DFT results

With r²SCAN, we obtain for Ge2 Mg1 S2 Se1 (space group Immm) a computed band gap of 0.79 eV.
With AM05, we obtain for intermetallic Sr₂PtAl (space group Amm2) (remark: doubtful: it includes the strain energy of another functional's geometry) a formation energy of -0.50 eV/atom.
With GGA-PBEsol, we obtain for intermetallic TiNb₂Ru₃ (space group P4/mmm) an elastic constant C33 of 324.1 GPa, an elastic constant C44 of 81.23 GPa, a Poisson's ratio (Hill average) of 0.360, a longitudinal speed of sound in a polycrystal of 5.948 km/s, a transverse speed of sound in a polycrystal of 2.782 km/s and an elastic Debye temperature of 378.1 K.
Calculations on Ga1 Na1 S1 Se1 (space group I2₁2₁2₁) with HSE yield a computed band gap of 3.33 eV.
Calculations on Pt2 S3 Se3 Ta1 (space group Cm) with HISS yield a computed band gap of 0.00 eV.
With GGA-PBEsol, we obtain for intermetallic SrAgAl₆ (space group P4/mmm) a bulk modulus of 67 GPa.
Calculations on Rb2AgRhF6 (space group Fm-3m) with PBEsol+DMFT yield a largest lasting moment of a d shell in the paramagnet of 0.017 μB and a largest instantaneous moment of a d shell of 0.824 μB.
Calculations on Cu₃As (copper arsenide) (space group Pm3̄m) with AFQMC yield a cohesive energy of 3.029 eV/atom.
With r²SCAN+SOC, we obtain for intermetallic Sc₂Rh₃In₂ (space group R3̄m) a volume of 18.2 Å³/atom.
With PET-OMat-S (machine-learned potential), we obtain for Hf2RuPd (space group Fm-3m) (remark: without LO-TO splitting) a highest zone-center phonon frequency of 143 cm-1.
Calculations on BaSrCdAs2 (space group Cmc21) (-1% biaxial strain in the (001) plane) with TASK yield a computed band gap of 1.63 eV.
With rev-vdW-DF2, we obtain for intermetallic HfAgGa (space group P6̄m2) a formation energy of -0.29 eV/atom.